Simulation summary

HgTi(AsO4)2 (C2/m) by HSE06, on the structure from r²SCAN, of the electrons alone, at long wavelengths → Δn (HSE06) 0.115, n (HSE06) 1.872
TmMnGe (Pnma) by r2SCAN (remark: 4f moments left out) → magnetization M 0.00 μB per atom
HgGa2Se3 (Pmma) by G0W0 with spin-orbit coupling → computed bandgap 1.00 eV
ScNi(111) surface (Pm-3m), spin-unpolarized by PBEsol → surface energy γ 1.71 J/m2
aluminum arsenite (AlAsO3) (Pnma), (010) facet by r2SCAN → ionization potential 5.22 eV
Mg2HgTe3 (Cc), temperature: 300 by Boltzmann equation in PET-MAD, on a structure that the potential relaxed and DFT didn't → MLIP-BTE ⟨κ_lat⟩ at 300 K 1.46 W m-1 K-1, largest principal value of the lattice thermal conductivity tensor at 300 K (machine learning interatomic potential, phonon BTE) 1.71 W m-1 K-1, lattice thermal conductivity along the least conductive direction at 300 K (BTE, machine-learned potential) 1.04 W m-1 K-1, κL anisotropy (max/min) at 300 K from the phonon BTE with an ML potential 1.64, average isotopically pure lattice thermal conductivity at 300 K (BTE, machine-learning potential) 1.47 W m-1 K-1, average phonon linewidth-to-frequency ratio at 300 K from the Boltzmann transport equation with a machine-learned interatomic potential 2.31 %
TiTe5 (Cmcm) by rev-vdW-DF2 → magnetization M 0.00 μB per atom
CrTi3S6 (R-3) by r2SCAN → magnetization M 0.00 μB per atom [observed: CrTi3S6 (phase not stated): saturation moment per atom = 0.073 μB (saturation moment, per intercalated metal atom)]